Computed values

With r2SCAN+rVV10, we obtain for SnSeS (P6₃mc) a S quadrupolar coupling constant CQ (absolute value) of 9.97 MHz and a S NQR frequency ν_NQR (highest line) of 4.98 MHz. Calculations on InCdI₃ (C2/m) with r2SCAN+rVV10 yield a normalized first moment of the occupied I 5p projected density of states about the VBM of -1.97 eV. With r2SCAN+rVV10, we obtain for Bi₂Pt₂Sr (P4/nmm) a worst-axis ρ0λ of 50.9 ×10⁻¹⁶ Ω m². With r2SCAN meta-GGA, we obtain for CdAgRb₂F₆ (I4/mmm) a F 2p electron count per atom (filled states) of 5.8 and a normalized first moment of the occupied F 2p projected density of states about the VBM of -3.16 eV. Calculations on C₅H₄ClNO (Fdd2) with r2SCAN+rVV10 yield a calculated minimum direct band gap of 3.45 eV. With r2SCAN meta-GGA, we obtain for Ag4AlF7 (C2/m) an Ag 4d electron count per atom (filled states) of 9.9, a normalized first moment of the occupied Ag 4d projected density of states about the VBM of -1.35 eV, an Al 3p electron count per atom (filled states) of 0.5, a normalized first moment of the occupied Al 3p projected density of states about the VBM of -6.18 eV, a F 2p electron count per atom (filled states) of 5.7 and a normalized first moment of the occupied F 2p projected density of states about the VBM of -4.55 eV. With r2SCAN+U, we obtain for V2O3F3 (C2) a calculated minimum direct band gap of 1.31 eV. Calculations on Mg₂LaSr (P4/mmm) with r2SCAN meta-GGA yield an average QTAIM atomic volume of Sr of 24.1 Å3, an average QTAIM atomic volume of La of 35.5 Å3 and an average QTAIM atomic volume of Mg of 38.2 Å3.